TASK run on LaFeAl2O6 (space group R3) (remark: not the ground state) finished: maximum local spin moment = 4.189 μ_B
rVV10 run on MoO3-II (space group P2_1/m), Bi substitutional on Mo (BiMo), 25% Bi (remark: doubtful: differences from other cells or methods may come from unequal k-meshes, smearings or other settings) finished: maximum local spin moment = 0.750 μ_B